Simulation summary

With r2SCAN, without spin-orbit coupling, over all directions, we obtain for cubic SrTiO3 in Pm-3m a conduction-band effective mass of 0.69 m_e. As measured, it has an electron mass of 1.3 m_e (density-of-states, degenerate n-type, Schottky barrier tunnelling).